Calculations on the reaction O-H* + SiH3(NiPr2) → O-SiH3* + HNiPr2 (first ligand exchange) on hydroxylated monoclinic HfO₂(1̄11) with 2.3 terminal OH, 2.3 bridging OH and 2.3 H₂O per nm² (slab model with a 1.31 nm² lateral cell) with ωB97M-V//r²SCAN+rVV10 (remark: r2SCAN+rVV10 missed its lab check on barriers; a higher saddle may lie on the way; the by-product is still bonded) yield a reverse barrier height with respect to the products in their adsorbed state of 0.87 eV.

Calculations on the reaction SiH2CH3* + H* → SiH2* + CH4(g) (elimination from an adsorbed fragment; the group's CH3 leaves with the other site's H) at the two atoms of one dimer (Ge-SiH2CH3 and Ge-H) on otherwise H-covered Ge(001) with a (2×1) reconstruction (slab model with a 2.56 nm² lateral cell) with ωB97M-V//r²SCAN+rVV10 (remark: not checked against measurements; the path's product lies well above the lowest) yield a reverse barrier height with respect to the products in their adsorbed state of 1.14 eV.

Calculations on the etch step (*N)2(*NH)Ti(NH2) + HF(g) + H2O(g) → (*N)2(*NH)TiF + H2O(g) + NH3(g) (HF replacing NH2, with H2O as the proton's relay; Ti in place of the reacting Si atom) on β-Si₃N₄(0001) surface with 6.0 NH₂ groups and 6.0 NH groups per nm² (simulation box with 1.50 nm² in-plane area) with rev-vdW-DF2//r²SCAN+rVV10 (remark: r2SCAN+rVV10 missed its lab check on barriers; a higher saddle may lie on the way) yield an energy barrier for the back reaction from the adsorbed product complex of 0.80 eV.

With r²SCAN+rVV10, we obtain for the reaction O-SiH(NMe2)2* + O3 → O-SiH(NMe2)(NMeCH2-OOOH)* (oxidant's insertion; following O-H* + SiH(NMe2)3 → O-SiH(NMe2)2* + HNMe2; the grafted Si is bonded to one O of the surface) on SiO₂(101) surface (α-cristobalite) bearing 4.9 OH/nm² as single silanols (slab model with a 1.63 nm² lateral cell) (remark: not checked against measurements; a higher saddle may lie on the way; one determinant describes ozone poorly; the saddle covers only a later part of the step; the saddle covers only part of the step; the saddle may be that of another motion) a reverse activation energy of 0.86 eV.

With RPBE//r²SCAN+rVV10, we obtain for the reaction C (second layer) + Si (top layer) → C (top layer) + Si (second layer) (direct exchange between the top two layers; the two bonded atoms swap places directly, with no adatom or vacancy to help) on chlorine-covered silicon (001)-2×1 surface with its in-plane lattice parameter changed by +3.0% (slab model with a 2.51 nm² lateral cell) (remark: not checked against measurements) a reverse barrier (largest rise from a minimum to a saddle) of 1.50 eV.

Calculations on the etch step *Al + *NH2 + HCl(g) → *Al-Cl + NH3(g) (HCl turning NH2 into NH3; once the site has reacted with 1 HCl) on F/H-terminated AlN(101̄0) (one F per surface Al, one H per surface N) (simulation box with 0.93 nm² in-plane area) with rev-vdW-DF2//r²SCAN+rVV10 (remark: not checked against measurements; a higher saddle may lie on the way; includes the relief of any strain from the step before; the saddle covers only a later part of the step; the saddle covers only part of the step) yield an activation barrier in the backward direction from an intermediate of 3.19 eV.

Calculations on an O3≡Si• dangling bond near the SiO₂/Si₀.₇₅Ge₀.₂₅(110) interface, with the Si₀.₇₅Ge₀.₂₅ pseudomorphically strained to Si (4.3 Å into the amorphous SiO2 from interface 2, total charge 0, reaction: Si-H → bare Si + H on a nearby anion) with HSE (remark: one path at one site in one model; the products have a lower arrangement; this method missed its lab check) yield a reverse activation energy of 0.78 eV and a ΔE = E_final − E_initial of 2.99 eV.

Calculations on a near-interface Si dangling bond backed by three O, SiO₂ on Si(110) (4.3 Å into the amorphous SiO2 from interface 2, total charge 0, reaction: Si• + H2O → Si-OH + H) with r²SCAN (remark: one path at one site in one model; an end point may not be fully relaxed; more than one step, with one saddle converged; the path dips below its end; not checked against measurements) yield a reverse activation energy of 0.61 eV.

Calculations on the etch step (*Si)SiF3 → *SiF + SiF2(g) (SiF2 leaving; once the site has reacted with 2 F2) on Si(100)-(2×1):F with one F on each dimer atom (periodic surface cell, 1.18 nm² in area) with RPBE//r²SCAN+rVV10 (remark: r2SCAN+rVV10 missed its lab check on barriers) yield an energy barrier of the back reaction from the adsorbed products of 0.32 eV.

Calculations on the reaction Si-H* + SiH2(NEt2)2 → Si-SiH2(NEt2)* + HNEt2 (ligand exchange on a hydrogen-ended surface) on Si₀.₅Ge₀.₅ (100) (2x1, H termination, 1 H/dimer atom) (slab model with a 1.22 nm² lateral cell) with rev-vdW-DF2//r²SCAN+rVV10 (remark: not checked against measurements; a higher saddle may lie on the way; a lower path may exist; one random arrangement of the alloy; the by-product is still bonded; the saddle covers only part of the step) yield a reverse barrier height with respect to the products in their adsorbed state of 0.36 eV.

With RPBE, we obtain for Si dangling bond back-bonded to two Si and one O near the Al₂O₃/Si(001) interface (0.6 Å into the Si from interface 1, the upper (001) face of Si against Al2O3, total charge 0, reaction: Si• + H2S → Si-SH + H) (remark: one path at one site in one model; the bonds that change differ from those named; the released atom ends up bonded, not free; only one step of a longer route, starting from an intermediate; not checked against measurements) a reverse activation energy of 0.10 eV.